DFT results

- ZnBe3Te4 [P-43m]: DFT (r2SCAN) formation energy relative to the convex hull 17 meV/atom, E_coh 3.22 eV/atom, D_calc 5.19 g/cm^3, heat of formation with spin-orbit effects included -0.463 eV/atom
- H2V [I4/mmm], (100) slab, outermost layer a half-occupied layer of H2V, subsurface H2V: DFT (r2SCAN) specific surface energy 1.49 J/m²
- Cs4O4Pb [P21/c], (100) slab, outermost layer CsO, subsurface Cs, from the bulk band edges: hybrid DFT (HSE06) E_vac − E_CBM 0.86 eV
- beta-Ga2O3 [C2/m], Ca_Ga–Ga_i center: hybrid DFT (HSE06) (remark: shallow levels aren't counted) max. stable charge state 2 e, lowest stable charge state q_min 0 e
- C4NTi5 [Immm], (010) slab, outermost layer C4NTi5, subsurface C4NTi5: DFT (r2SCAN) E_vac − E_F 4.00 eV
- AlLa2S6Sc [P21/c], (10-1) slab, outermost layer S, subsurface S and S: DFT (r2SCAN) calculated forbidden gap width at the crystal surface 2.20 eV
- AgIn2SbTe2 [Cmc21], Te on Sb's site: r2SCAN+rVV10 with HSE06 band edges (remark: further charges may be stable) (+/−) transition level above the valence band 0.42 eV, (+/−) transition level below the conduction band 0.05 eV
- CaClHO [P63mc], V_O: hybrid DFT (HSE06) (remark: further charges may be stable) (2+/0) transition level above the valence band 2.61 eV, (2+/0) transition level below the conduction band 4.29 eV
- AsP2Sb [Cm]: r2SCAN+rVV10 energy of exfoliation 28.2 meV/Å^2, exfoliation energy E_exf 117 meV/atom, electrostatic potential step across the monolayer 0.41 eV
- WCoB [Pnma], (001) surface, ending in Co over B: DFT (r2SCAN) E_vac − E_F 4.68 eV
- Y3InN [Pm-3m], (100) surface, ending in YIn over Y2N: DFT (r2SCAN) E_vac − E_F 3.16 eV
- BaN8OSi6 [Imm2], (110) slab, outermost layer a half-occupied layer of Ba, subsurface N: DFT (r2SCAN) E_SS − E_V (filled surface states) 0.24 eV, unoccupied surface-state depth (E_c − E_ss) 1.24 eV, mean in-plane tensile surface stress -0.4 N/m